With transition-state theory on r2SCAN+rVV10, we obtain for the reaction Mo(MeCp)(CO)2(NO) → Mo(MeCp)(CO)(NO)* + CO (Mo(MeCp)(CO)2(NO) = dicarbonyl(methylcyclopentadienyl)(nitrosyl)molybdenum) at a full inhibitor layer of (dimethylamino)trimethylsilane (bound by SiMe3(NMe2) + H* → SiC3H9* + C2H7N; 2.7 per nm²), less one molecule per cell, on a-Al$_{2}$O$_{3}$ slab with 7.2 surface OH per nm² (1.11 nm² supercell, gas pressure 10 Pa) (remark: not checked against measurements; one patch of a glass that a learned potential made; the slab has a lower form; with estimated vibrations) an Arrhenius activation energy for desorption of the gaseous product at 250 °C of 0.27 eV, a log10(A$_{des}$ / s⁻¹) for the gaseous product at 250 °C of 13.8 and a 250 °C desorption rate constant of the gaseous product, as log10(k/s⁻¹) of 11.2. With r2SCAN, we obtain for an In atom (with a share of the trapped electrons; neighbours O at 2.16, 2.18, 2.18 and 2.25 Å; nearest metal In at 2.89 Å; 2.48 Å from the defect) at an O vacancy holding one H (charge -1; as H on metal; the missing O was bonded to 1 In and 2 Ga; nearest metals Ga at 1.7 Å, Ga at 1.8 Å, In at 2.5 Å, Ga at 3.4 Å and Zn at 3.4 Å) in non-crystalline InGaZnO$_{4}$ formed by cooling at 270 kelvin per picosecond (remark: not checked against measurements; a learned potential made the glass; metals trap two of the electrons, and in HSE06 such forms are almost never as stable as charge +1; includes a lasting rearrangement of the glass; without the cell's charged background, about 0.2 eV higher per unit of positive charge; with the core hole its sign may differ) an initial-state chemical shift of the In 1s binding energy from its mean in the defect-free film of 0.78 eV and a ΔE$_{B}$(In 1s, initial state) with respect to the same site in the defect-free cell of 0.49 eV. With r2SCAN, we obtain for Mn replacing W at the coincidence heterointerface of the tetragonal polymorph of WSi$_{2}$, (110) face, and the Ti-terminated (111) face of TiN (1 solute per 0.71 nm², 4:9 surface unit cell match, twist angle 0.2°, TiN strain 1.2% and 0.4%) (remark: not checked against measurements; an idealized interface, with no sites tried inside the TiN; the conductor would break within itself first) a bulk-to-surface segregation energy (substitutional in WSi$_{2}$ to the TiN fracture face, negative when the surface is preferred) of 0.61 eV. With HSE06, we obtain for a boron dopant on a silicon site complexed with a carbon dopant on a silicon site in beta-silicon nitride in P6$_{3}$/m (charge +1, spin 1, about Cs symmetry, nucleus: N with 1 B at 1.57 Å and 2 Si at 1.73 Å, 2.45 Å from the atom with the most spin, mean of 2 alike) a nitrogen-14 hyperfine interaction tensor eigenvalue closest to zero of 3.22 MHz, a ¹⁴N HFC principal value A$_{ii}$ (second largest in magnitude) of 3.39 MHz, an A(¹⁴N) principal value (largest in magnitude) of 11.5 MHz and a core contribution to A$_{iso}$(¹⁴N) of -2.53 MHz. With r2SCAN-D4//ωB97X-D3(BJ), we obtain for the gas-phase dissociative electron attachment e⁻ + SiClBr2 → SiClBr⁻ + Br (remark: not checked against measurements) a thermochemical reaction threshold ΔE(0 K) of 1.01 eV. Calculations on gaseous MoCl5(SH) (name: pentachloro(sulfanyl)molybdenum) with binary-encounter-Bethe (BEB) theory on Hartree-Fock orbitals with an ωB97M-V threshold (remark: not checked against measurements; Hartree-Fock's electronic state may differ from DFT's) yield a k$_{ion}$ (Maxwellian electrons, k$_{BT}$ = 2 eV) of 3.6e-16 m³/s, a k$_{ion}$ (Maxwellian electrons, k$_{BT}$ = 3 eV) of 3.6e-15 m³/s, a k$_{ion}$ (Maxwellian electrons, k$_{BT}$ = 5 eV) of 2.7e-14 m³/s and a k$_{ion}$ (Maxwellian electrons, k$_{BT}$ = 10 eV) of 1.5e-13 m³/s. Calculations on an extra Na atom in phosphosilicate glass with one P to eight Si (charge +1, mean over cells' lowest sites) with r2SCAN (remark: this method missed its lab check; the glass is a bond-switching model) yield a nearest-neighbour distance from Na of 2.21 angstrom. With DD-r2SCAN, we obtain for Cr on Ga's site in wurtzite GaN in P63mc (net spin 2 μB at charge +1 and 3 μB at charge 0) (remark: such values missed their lab check) a reorganisation energy λ for q = +1, starting at the q = 0 equilibrium geometry of 0.77 eV, a mean number of phonons emitted (Huang–Rhys factor) on relaxing in charge state +1 from the charge 0 geometry of 12, an energy of the effective phonon mode at charge +1, 1D configuration coordinate for the +1/0 transition of 58 meV, a reorganisation energy λ for q = 0, starting at the q = +1 equilibrium geometry of 0.81 eV, a mean number of phonons emitted (Huang–Rhys factor) on relaxing in charge state 0 from the charge +1 geometry of 14 and an energy of the effective phonon mode at charge 0, 1D configuration coordinate for the +1/0 transition of 56 meV.